ordered Bi₂Sn₀.₂₅Ge₁.₇₅Se₅ (P3m1) was studied in r2SCAN+rVV10, where its volumetric mass density equals 6.80 g/cm³, its E_compound − E_competing phases equals 39 meV/atom and its cohesive energy (E_coh) equals 3.28 eV per atom.

Within r2SCAN meta-GGA, Tc₃Mn₄Ga₂ (P1̄) is found to have a volumetric mass density of 8.63 g/cm³, an E_compound − E_competing phases of 14 meV/atom, a cohesive energy (E_coh) of 4.31 eV per atom and a DOS at E_F of 0.51 per eV per atom.

Within r2SCAN meta-GGA, Ti₂₀Ga₁₅Ge₂₅F (C2) (no spin) is found to have a volumetric mass density of 6.56 g/cm³, a cohesive energy (E_coh) of 4.29 eV per atom and a DOS at E_F of 0.453 per eV per atom.

Within r2SCAN meta-GGA, Ti₅Bi₄ (I4/m) is found to have a volumetric mass density of 8.28 g/cm³, an E_compound − E_competing phases of -22 meV/atom, a cohesive energy (E_coh) of 3.88 eV per atom and a DOS at E_F of 0.54 per eV per atom.

In the lab, CoAs2 (P21/c) shows a density of 7.479 g/cm³ (monoclinic, 300 K). Within r2SCAN meta-GGA, monoclinic CoAs₂ is found to have a volumetric mass density of 7.54 g/cm³, an E_compound − E_competing phases of -24 meV/atom and a cohesive energy (E_coh) of 3.77 eV per atom.

Within r2SCAN+rVV10, PtC₆N₄H₁₂Cl₂ (P1̄) is found to have a volumetric mass density of 2.54 g/cm³, an E_compound − E_competing phases of 294 meV/atom and a cohesive energy (E_coh) of 4.22 eV per atom.

Within r2SCAN meta-GGA, K₂Sn₃O₇ (Pnma) is found to have a volumetric mass density of 5.37 g/cm³, an E_compound − E_competing phases of -61 meV/atom and a cohesive energy (E_coh) of 4.50 eV per atom.

Mo₅B₆ (Cmmm) was studied in DFT (PBEsol), where its volumetric mass density equals 8.45 g/cm³, its E_compound − E_competing phases equals 32 meV/atom and its DOS at E_F equals 0.42 per eV per atom.

Within r2SCAN meta-GGA, Pt2ZnIn2 (P-3m1) is found to have a volumetric mass density of 12.25 g/cm³, an E_compound − E_competing phases of 30 meV/atom, a cohesive energy (E_coh) of 4.11 eV per atom and a DOS at E_F of 0.28 per eV per atom.

When Sr2Nb2O7 (Cmc21) is measured, the density is 5.1 g/cm³ (X-ray density). Within r2SCAN meta-GGA, Sr₂Nb₂O₇ (Cmc2₁) is found to have a volumetric mass density of 5.15 g/cm³, an E_compound − E_competing phases of -9 meV/atom and a cohesive energy (E_coh) of 6.50 eV per atom.

Within r2SCAN meta-GGA, Ho₂RuIr₃ (P6₃/mmc) is found to have a volumetric mass density of 15.89 g/cm³, an E_compound − E_competing phases of -19 meV/atom and a DOS at E_F of 0.78 per eV per atom.

W₂₃Rh₄₈Al (Pm) (no spin) was studied in r2SCAN meta-GGA, where its volumetric mass density equals 14.87 g/cm³, its cohesive energy (E_coh) equals 6.50 eV per atom and its DOS at E_F equals 0.378 per eV per atom.

Ba3Ir2Ga (P21/c) was studied in r2SCAN meta-GGA, where its volumetric mass density equals 7.43 g/cm³, its E_compound − E_competing phases equals 29 meV/atom, its cohesive energy (E_coh) equals 4.25 eV per atom and its DOS at E_F equals 0.50 per eV per atom.

Within r2SCAN meta-GGA, ordered Hg₀.₅Zn₀.₅O (R3̄m) is found to have a volumetric mass density of 9.20 g/cm³, an E_compound − E_competing phases of 58 meV/atom and a cohesive energy (E_coh) of 2.87 eV per atom.

Within r2SCAN meta-GGA, Ca₂Pd₄As₃ (I4̄m2) is found to have a volumetric mass density of 6.83 g/cm³, an E_compound − E_competing phases of 9 meV/atom, a cohesive energy (E_coh) of 4.10 eV per atom and a DOS at E_F of 0.37 per eV per atom.

Within r2SCAN meta-GGA, TlP₅ (Pmc2₁) is found to have a volumetric mass density of 4.18 g/cm³, an E_compound − E_competing phases of -15 meV/atom and a cohesive energy (E_coh) of 3.23 eV per atom.

Within r2SCAN meta-GGA, filled skutterudite PrRu₄Sb₁₂ is found to have a volumetric mass density of 8.19 g/cm³, an E_compound − E_competing phases of -9 meV/atom and a DOS at E_F of 0.49 per eV per atom.

Measurements on PbAl2O4 (P21) find a density of 5640 kg/m³. PbAl₂O₄ (Ama2) was studied in r2SCAN meta-GGA, where its volumetric mass density equals 5.42 g/cm³ and its cohesive energy (E_coh) equals 5.77 eV per atom.

Within r2SCAN meta-GGA, Y₅Ir₂O₁₂ (C2/m) is found to have a volumetric mass density of 6.74 g/cm³, an E_compound − E_competing phases of 9 meV/atom and a cohesive energy (E_coh) of 6.50 eV per atom.

Within r2SCAN meta-GGA, Gd₂Zn (I4/mmm) is found to have a volumetric mass density of 7.90 g/cm³, an E_compound − E_competing phases of -3 meV/atom, a cohesive energy (E_coh) of 3.42 eV per atom and a DOS at E_F of 0.77 per eV per atom.

Within r2SCAN meta-GGA, Cu₂ZnSiTe₂Se₂ (C2) is found to have a volumetric mass density of 5.54 g/cm³, an E_compound − E_competing phases of 37 meV/atom and a cohesive energy (E_coh) of 3.28 eV per atom.

Within r2SCAN meta-GGA, Th4AlGe (I422) is found to have a volumetric mass density of 10.12 g/cm³, an E_compound − E_competing phases of 8 meV/atom, a cohesive energy (E_coh) of 5.64 eV per atom and a DOS at E_F of 0.90 per eV per atom.

ordered ZnSe₀.₉₃₇₅S₀.₀₆₂₅ (Cm) was studied in r2SCANh, where its volumetric mass density equals 5.21 g/cm³ and its E_compound − E_competing phases equals 6 meV/atom.

Experiment gives WSi2 (P6222) a density of 10.12 g/cm³ (CrSi2 type (C40), X-ray density). Within r2SCAN meta-GGA, hexagonal WSi₂ is found to have a volumetric mass density of 9.96 g/cm³, an E_compound − E_competing phases of 72 meV/atom and a cohesive energy (E_coh) of 6.01 eV per atom.

CaIr₂B₂ (Fddd) was studied in r2SCAN meta-GGA, where its volumetric mass density equals 10.12 g/cm³, its E_compound − E_competing phases equals -99 meV/atom, its cohesive energy (E_coh) equals 6.52 eV per atom and its DOS at E_F equals 0.14 per eV per atom.

Experiment gives ScNiSi3 (Amm2) a density of 4.09 g/cm³ (measured density). ScNiSi3 (Cmmm) was studied in r2SCAN meta-GGA, where its volumetric mass density equals 4.14 g/cm³, its E_compound − E_competing phases equals -22 meV/atom, its cohesive energy (E_coh) equals 5.18 eV per atom and its DOS at E_F equals 0.24 per eV per atom.

Measurements on Sr5Bi3 (P63/mcm) find a density of 5.77 g/cm³ (Mn5Si3 type, X-ray diffraction). Within r2SCAN+rVV10, Sr5Bi3 (P63/mcm) is found to have a volumetric mass density of 5.84 g/cm³, an E_compound − E_competing phases of -43 meV/atom, a cohesive energy (E_coh) of 3.27 eV per atom and a DOS at E_F of 0.05 per eV per atom.

Within r2SCAN meta-GGA, RbC3O3 (C2/m) is found to have a volumetric mass density of 2.87 g/cm³, an E_compound − E_competing phases of 264 meV/atom and a cohesive energy (E_coh) of 5.58 eV per atom.

Within r2SCAN meta-GGA, Ni₇P₄ (P6̄m2) is found to have a volumetric mass density of 7.12 g/cm³, an E_compound − E_competing phases of 95 meV/atom, a cohesive energy (E_coh) of 4.62 eV per atom and a DOS at E_F of 0.66 per eV per atom.

Experiment gives Cu0.5In2.5S4 (alloy, spinel, Fd-3m) a density of 4.85 g/cm³ (X-ray density). Within r2SCAN+rVV10, spinel CuIn₅S₈ is found to have a volumetric mass density of 4.87 g/cm³, an E_compound − E_competing phases of -15 meV/atom and a cohesive energy (E_coh) of 3.75 eV per atom.

SrAg₉Zn₂ (I4₁/amd) was studied in r2SCAN meta-GGA, where its volumetric mass density equals 8.68 g/cm³, its E_compound − E_competing phases equals 11 meV/atom, its cohesive energy (E_coh) equals 2.66 eV per atom and its DOS at E_F equals 0.27 per eV per atom.

Within r2SCAN+rVV10, CdAu₂SiSe₂S₂ (C2) is found to have a volumetric mass density of 6.83 g/cm³, an E_compound − E_competing phases of 139 meV/atom and a cohesive energy (E_coh) of 3.51 eV per atom.